{"compound": "yavapaiite-type BaMo(PO₄)₂", "method": "r2SCAN+rVV10", "K0 [GPa]": 68}
{"compound": "SrCdFe₂O₆", "space_group": "P2₁, no. 4", "method": "DFT-r2SCAN", "crystal density [g/cm3]": 6.22, "decomposition energy ΔEd (compound minus competing phases) [meV atom⁻¹]": 44, "cohesive energy per atom [eV atom⁻¹]": 4.71, "electronic density of states at the Fermi level N(EF) [per eV per atom]": 0.05}